Calculated properties

Formula & Symmetry & Case & Functional & Remark & WF [eV] & measured \\
\hline
Au & Fm-3m & (111) surface, 11.8 Å film & PBEsol+D3(BJ) & - & 5.31 & work function 5.3 eV (single crystal, (111) face) \\
Cs2GeI6 & Fm-3m & (111) surface, 6.5 Å film & DFT (PBE) & - & 5.51 & - \\
Ga2Ni3Sb2 & C2/m, monoclinic & (001)-oriented surface, 5.1 Å slab & DFT-LDA & - & 4.68 & - \\
NbW & Cmmm & (100) surface, 11.2 Å film & DFT (PBEsol) & - & 3.99 & - \\
PdTe2 & P-3m1, trigonal & (10-10)-oriented surface, 7.1 Å slab & DFT (PBEsol) & - & 4.86 & - \\
1T-Se2Ti & - & 2D form, 4 monolayers & DFT (PBEsol) & - & 5.41 & - \\
Al4HgNi & R-3m, rhombohedral & (11-20)-oriented surface, 8.3 Å slab & DFT (PBEsol) & - & 4.46 & - \\
BrGe2P & - & Te-for-Br substitution (Te(Br)) in a sheet, 12.5% Te-doped & DFT (PBE) & doubtful & 5.37 & - \\
Pd & - & (10-10) slab, ~9 Å thick, outermost Pd replaced by Co & DFT-LDA & - & 5.25 & - \\
B2 ScAg & Pm-3m & (110) surface, 9.6 Å film & PW91 & - & 3.60 & - \\
AsNb2P & Imm2, orthorhombic & (010)-oriented surface, 6.8 Å slab & DFT (PBE) & - & 4.59 & - \\
H4LaSc & R-3m, rhombohedral & (11-20)-oriented surface, 5.5 Å slab & DFT (PBE) & - & 2.02 & - \\